Computed values

| Crystal | Case | Theory | Nearest-neighbour Si–B distance, charge state -1 [angstrom] | Silicon displacement from the lattice site in the -1 charge state [angstrom] | Nearest-neighbour Si–B distance, charge state -2 [angstrom] | Silicon displacement from the lattice site in the -2 charge state [angstrom] |
|---|---|---|---|---|---|---|
| h-boron nitride | silicon-for-nitrogen substitution | DD-RSH-CAM | 1.88 | 1.11 | 1.89 | 1.21 |